First-principles data

rev-vdW-DF2 predicts that HF adsorbed on Ru(0001) precovered with 13.8 O per nm² (1.02 nm² cell) has an intra-adsorbate F–H bond length of 0.94 Å.